First-principles data

| Compound | Symmetry | Theory | Remark | Calculated energy gap including spin-orbit interaction [eV] |
|---|---|---|---|---|
| Rb2LiSnAs2 | Ibam | DFT-HSE06 | - | 0.00 |
| TiIr3Ga2 | P4/mmm | DFT-r2SCAN | - | 0.00 |
| Cu2HfSi | Cmcm, no. 63 | DFT-r2SCAN | - | 0.00 |
| Sc4FeBi | C2/c, no. 15 | DFT-r2SCAN | - | 0.00 |
| Pd6GaBi | P4/mmm, no. 123 | DFT-r2SCAN | - | 0.00 |
| W2Fe5AlB2 | P4/mbm, no. 127 | DFT-r2SCAN | - | 0.00 |
| Ca4PuTe5 | I4/mmm, no. 139 | r2SCAN+rVV10 | - | 0.00 |
| Y6SnSi2Te3 | C2/m, no. 12 | DFT-HSE06 | - | 0.00 |
| Ca2MgAu4Al3 | P-4m2, no. 115 | DFT-r2SCAN | - | 0.00 |
| NiIr2Ge3 | R-3c, no. 167 | DFT-r2SCAN | - | 0.00 |
| K4La3InO8 | R-3m | DFT-HSE06 | - | 3.64 |
| CsTlPb2Sb2 | P-3m1, no. 164 | DFT-HSE06 | - | 0.00 |
| Ca3Cu2Au9 | Immm, no. 71 | DFT-r2SCAN | - | 0.00 |
| Ag4HgF12 | Immm, no. 71 | DFT-r2SCAN | - | 0.00 |
| Cu2SnTe4 | I-42m, no. 121 | r2SCAN+rVV10 | - | 0.00 |
| Sr4AuBi2 | R-3m, no. 166 | r2SCAN+rVV10 | - | 0.00 |
| SrTeSe2 | Pm, no. 6 | DFT-HSE06 | - | 0.00 |
| Ac4NiAl3O12 | I4/mmm, no. 139 | DFT-HSE06 | - | 2.04 |
| Ti2Sb | I4/mmm, no. 139 | DFT-r2SCAN | - | 0.00 |
| Hf2Cu2Zn15 | R-3m, no. 166 | DFT-r2SCAN | - | 0.00 |
| TiH2Te2 | C2/m, no. 12 | DFT-HSE06 | - | 0.00 |
| Y3RhGa3Sn2 | P-62m | DFT-r2SCAN | - | 0.00 |
| RuPtGaAl | Pmmm | DFT-r2SCAN | - | 0.00 |
| Pd2Pt7CuSb2 | Cmmm, no. 65 | DFT-r2SCAN | - | 0.00 |
| Rb4SrCd3F12 | Im-3m, no. 229 | DFT-HSE06 | - | 5.76 |
| Tm2ReC2 | Pnma, no. 62 | DFT-r2SCAN | 4f levels left out | 0.00 |
| La2Ni3RuSn4 | P-4m2, no. 115 | DFT-r2SCAN | - | 0.00 |
| AuSn4As3 | R3m, no. 160 | r2SCAN+rVV10 | - | 0.00 |
| RbScAu2Sb2 | P-3m1, no. 164 | DFT-HSE06 | - | 0.00 |
| AuBrF | Imma | r2SCAN+rVV10 | - | 0.00 |
| ordered PtTe1.5Se0.5 | C2/m, no. 12 | DFT-HSE06 | - | 0.00 |
| Ca2Au3Al | Cm, no. 8 | DFT-r2SCAN | - | 0.00 |